First-principles data

| Crystal | Method | Remark | 0 K thermochemical threshold energy [eV] |
|---|---|---|---|
| the gas-phase ion-pair formation e⁻ + Co(CO)(NO)(PH3) → Co(CO)(NO)⁻ + PH3⁺ + e⁻ | ωB97M-V//ωB97X-D3(BJ) | not checked against measurements; spin-contaminated | 9.40 |
| gas-phase DEA reaction SeOBr2 + e⁻ → SeBr2 + O⁻ | ωB97M-V//ωB97X-D3(BJ) | not checked against measurements | 1.91 |